DFT results

With GAM, we obtain for rhombohedral Co3CuAl3 (space group No. 160) (uniaxial strain ε = -1.5% along [0001]) a net magnetic moment μ of 0.58 μ_B/atom.
Calculations on tetragonal Ca5Ga4Ge (space group No. 123) with r²SCAN yield a crystallographic density Dx of 3.789 g cm⁻³, a mean distance to the closest neighbouring atom of 3.127 Å, a unit-cell edge length a of 3.641 Å, a c of 18.24 Å and an avg. NN distance at the Ge site (14 neighbors) of 3.380 Å.